1. CaRu2GeSi [#107]: DFT (r2SCAN) L* 73, a* coordinate in CIELAB color space -1, CIELAB b* 7, chroma C* 7
2. UCo4Sn [#216]: DFT (r2SCAN) L* 80, a* coordinate in CIELAB color space 4, CIELAB b* 3, chroma C* 5
3. BaPd4Ge [#12]: DFT (r2SCAN) L* 75, a* coordinate in CIELAB color space 2, CIELAB b* 1, chroma C* 2
4. Cu2InSnS4 [#121]: DFT (r2SCAN) L* 54, a* coordinate in CIELAB color space -8, CIELAB b* -6, chroma C* 10
5. LaCu3Si [#107]: DFT (r2SCAN) L* 80, a* coordinate in CIELAB color space 3, CIELAB b* 8, chroma C* 8
6. Ba3In2Sb4 [#12]: r2SCAN+rVV10 L* 73, a* coordinate in CIELAB color space 0.00, CIELAB b* 1, chroma C* 1
7. Ti3Al5 [#123]: DFT (r2SCAN) L* 78, a* coordinate in CIELAB color space 0.00, CIELAB b* 2, chroma C* 2
8. TiNbInC [P-6m2]: DFT (r2SCAN) L* 75, a* coordinate in CIELAB color space -3, CIELAB b* -1, chroma C* 3
9. Ca2Ag4InSn3 [#115]: DFT (r2SCAN) L* 76, a* coordinate in CIELAB color space 6, CIELAB b* 3, chroma C* 7
10. Ni2PdGa [#123]: DFT (r2SCAN) L* 86, a* coordinate in CIELAB color space 0.00, CIELAB b* 4, chroma C* 4
11. LaMg3Cu8 [R3m]: DFT (r2SCAN) L* 84, a* coordinate in CIELAB color space 0.00, CIELAB b* 12, chroma C* 12
12. SrRhCuSb2 [#129]: DFT (r2SCAN) L* 65, a* coordinate in CIELAB color space 16, CIELAB b* 8, chroma C* 18
13. Fe8Sn [I4/mmm]: DFT (r2SCAN) L* 79, a* coordinate in CIELAB color space 1, CIELAB b* 3, chroma C* 3
14. Ta4W3Ru [#47]: DFT (r2SCAN) L* 80, a* coordinate in CIELAB color space 0.00, CIELAB b* 2, chroma C* 2
15. ErIr2Si2 [I4/mmm]: DFT (r2SCAN) L* 74, a* coordinate in CIELAB color space 5, CIELAB b* 4, chroma C* 6
16. MgPt2Zn [#65]: DFT (r2SCAN) L* 81, a* coordinate in CIELAB color space 0.00, CIELAB b* 5, chroma C* 5
17. MgPd4P2 [#65]: DFT (r2SCAN) L* 76, a* coordinate in CIELAB color space 5, CIELAB b* 2, chroma C* 5
18. Gd2RuAl3 [#194]: DFT (r2SCAN) L* 79, a* coordinate in CIELAB color space -2, CIELAB b* 4, chroma C* 5
19. Y3Bi2Te [#164]: r2SCAN+rVV10 L* 68, a* coordinate in CIELAB color space -3, CIELAB b* 0.00, chroma C* 3
20. CaLaMg4Ir2 [Amm2]: DFT (r2SCAN) L* 76, a* coordinate in CIELAB color space 2, CIELAB b* -2, chroma C* 3
21. HfSiP [#129]: DFT (r2SCAN) L* 70, a* coordinate in CIELAB color space 0.00, CIELAB b* -8, chroma C* 8
22. ScPd4Pt [#65]: DFT (r2SCAN) L* 79, a* coordinate in CIELAB color space 0.00, CIELAB b* -4, chroma C* 4
23. Rh3PdSn4 [#6]: DFT (r2SCAN) L* 78, a* coordinate in CIELAB color space 0.00, CIELAB b* 6, chroma C* 6
24. Ni3Rh2 [R-3m]: DFT (r2SCAN) L* 88, a* coordinate in CIELAB color space 0.00, CIELAB b* -1, chroma C* 1
25. InSb2Te [C2/m]: r2SCAN+rVV10 L* 89, a* coordinate in CIELAB color space 1, CIELAB b* 0.00, chroma C* 1
26. Au12In3Al [#123]: DFT (r2SCAN) L* 86, a* coordinate in CIELAB color space 1, CIELAB b* 8, chroma C* 8
27. Th2MgRuTl [P21/m]: DFT (r2SCAN) L* 81, a* coordinate in CIELAB color space -1, CIELAB b* 3, chroma C* 3
28. Ca3Pd2Bi3 [#63]: r2SCAN+rVV10 L* 72, a* coordinate in CIELAB color space 2, CIELAB b* -2, chroma C* 2
29. TiZn2Ga [#123]: DFT (r2SCAN) L* 76, a* coordinate in CIELAB color space -3, CIELAB b* 5, chroma C* 6
30. Mg4Ag5 [#193]: DFT (r2SCAN) L* 91, a* coordinate in CIELAB color space -2, CIELAB b* 2, chroma C* 3
31. Sc4AgZn3 [#166]: DFT (r2SCAN) L* 73, a* coordinate in CIELAB color space 2, CIELAB b* 0.00, chroma C* 2
32. W2Ir5Pd [#38]: DFT (r2SCAN) L* 81, a* coordinate in CIELAB color space 0.00, CIELAB b* -1, chroma C* 1